Computed values

1. YPb2SbO6 in C2/m: r²SCAN elastic constant C11 247 GPa, elastic constant C12 91.8 GPa, elastic constant C13 115 GPa, elastic constant C22 226 GPa, elastic constant C23 97.7 GPa, elastic constant C33 189 GPa
2. La2TeS in R-3m: r²SCAN+rVV10 elastic constant C11 116 GPa, elastic constant C12 40.9 GPa, elastic constant C13 54.8 GPa, elastic constant C33 106 GPa, elastic constant C44 56.9 GPa, elastic constant C14 26.9 GPa
3. In2Mg2SrBa in P-3m1: r²SCAN elastic constant C11 75.6 GPa, elastic constant C12 16.2 GPa, elastic constant C13 11.7 GPa, elastic constant C33 45.2 GPa, elastic constant C44 16.4 GPa, elastic constant C14 -0.4 GPa
4. SnSc2MgO6 in R3: r²SCAN elastic constant C11 306 GPa, elastic constant C12 141 GPa, elastic constant C13 103 GPa, elastic constant C33 254 GPa, elastic constant C44 83.9 GPa, elastic constant C14 10.8 GPa
5. AgIn5O8 in F-43m: r²SCAN elastic constant C11 176 GPa, elastic constant C12 125 GPa, elastic constant C44 41.1 GPa
6. ZnAu2La8 in C2/m: r²SCAN elastic constant C46 0.0 GPa
7. Fe2CuSr3O8 in Pmm2: r²SCAN+U elastic constant C11 273 GPa, elastic constant C12 113 GPa, elastic constant C13 95.5 GPa, elastic constant C22 212 GPa, elastic constant C23 63.7 GPa, elastic constant C33 226 GPa
8. Pd2CuO5 in C2/c: r²SCAN elastic constant C46 -17.3 GPa
9. In2Ag2SeS3 in C2: r²SCAN+rVV10 elastic constant C11 77.9 GPa, elastic constant C12 52.7 GPa, elastic constant C13 46.7 GPa, elastic constant C22 66.0 GPa, elastic constant C23 53.2 GPa, elastic constant C33 76.1 GPa
10. Cr2SrBa2O8 in P1: r²SCAN+U elastic constant C11 115 GPa, elastic constant C12 57.9 GPa, elastic constant C13 54.5 GPa, elastic constant C22 111 GPa, elastic constant C23 55.5 GPa, elastic constant C33 163 GPa
11. Zn6Cu6Mg in Immm: r²SCAN elastic constant C44 34.1 GPa, elastic constant C55 51.0 GPa, elastic constant C66 41.6 GPa
12. C8H10Cl2O2Ru in P-1: r²SCAN+rVV10 elastic constant C24 -0.6 GPa, elastic constant C25 -0.6 GPa, elastic constant C26 2.3 GPa, elastic constant C34 -2.8 GPa, elastic constant C35 -1.3 GPa, elastic constant C36 1.9 GPa